Simulation summary

[optB88-vdW//rev-vdW-DF2] reaction Al(Me-amd)(CH3)* → Al(CH3)* + Me-amd* on Ru(10-11), Me-amd: N,N'-dimethylacetamidinate (remark: this method puts whole depositions too far uphill): reaction energy (each species adsorbed separately) = -0.27 eV
[optB88-vdW//rev-vdW-DF2] the reaction cyclo[C(CCH2)CHCH(O)CHCHCH]* → cyclo[C(CCH)CHCH(O)CHCHCH]* + H* on Mo(111) (remark: not checked against measurements): reaction energy (each species adsorbed separately) = -0.14 eV